{"formula": "orthorhombic ZnPb2S3", "sg": "Immm", "xc": "r2SCAN", "CBM effective mass [m_e]": 0.25}
{"formula": "rhombohedral NiMoO3", "sg": "R-3", "case": "(0001) plane strained biaxially by -1%", "xc": "PET-OMat-S (machine-learned potential)", "remark": "doubtful: it relaxed to a cell whose proportions differ from the given one's by over 8%", "lowest zone-center optical phonon frequency (negative if imaginary) [1/cm]": 137.2}
{"formula": "tetragonal Mg2Hf2Pd", "sg": "I4/mmm", "xc": "PET-OMAD-S (machine-learned potential)", "atomic volume [Å³/atom]": 19.8}
{"formula": "orthorhombic ScSn", "sg": "Cmcm", "xc": "PET-OMAD-S (machine-learned potential)", "atomic volume [Å³/atom]": 22.9}
{"formula": "cubic Cr3Al", "sg": "Pm-3n", "case": "keeping the Cr3Si lattice", "xc": "SCAN", "magnetic moment [Bohr magnetons per atom]": 0.00}
{"formula": "trigonal W3MoS3Se5", "sg": "P3m1", "case": "at a pressure of 1.5 GPa", "xc": "r²SCAN0", "calculated smallest valence-to-conduction band gap at the same k-point [eV]": 1.951}
{"formula": "tetragonal Zr2NbAu", "sg": "P4/mmm", "xc": "HSE06", "lowest zone-center optical phonon frequency (negative if imaginary) [1/cm]": 99.62}
{"formula": "tetragonal Ag8Al", "sg": "I4/mmm", "xc": "HSE06", "bulk modulus K [GPa]": 92}
{"formula": "tetragonal YNi2GeAs", "sg": "I4mm", "xc": "LDA", "enthalpy of formation [eV per atom]": -0.85}
{"formula": "BaCaB2O5", "sg": "C2", "xc": "SevenNet-0 (machine-learned potential)", "atomic volume [Å³/atom]": 14.3}
{"formula": "Ti2Rh", "sg": "I4/mmm", "xc": "r2SCAN", "remark": "doubtful: the average over energy may be far from the value at the Fermi level itself, and can even change the other way", "electronic DOS in a window of about ±0.2 eV centered on the Fermi energy [states/eV per atom]": 0.433}
{"formula": "triclinic Zn2SeSF2", "sg": "P1", "xc": "PET-MAD-S 1.6+D3(BJ) (machine-learned potential)", "enthalpy of mixing ΔH_mix from the C2 end members ZnSeF and ZnSF [meV atom⁻¹]": 0.924}
{"formula": "trigonal Y2S3", "sg": "P-3m1", "xc": "PBEsol", "remark": "without LO-TO splitting", "highest-frequency Γ mode without LO–TO splitting [1/cm]": 309}
{"formula": "Pt6SnSb", "sg": "Fm-3m", "xc": "PBEsol", "calculated band gap E_g [eV]": 0.00}
{"formula": "tetragonal Zr2TiNi", "sg": "P4mm", "xc": "PBEsol", "room-temperature resistivity [uOhm cm]": 70.2}
{"formula": "cubic Mg3CdTe4", "sg": "P-43m", "case": "at a pressure of 2 GPa", "xc": "HSE06+BSE", "refractive index at 589 nm including excitonic effects": 2.854}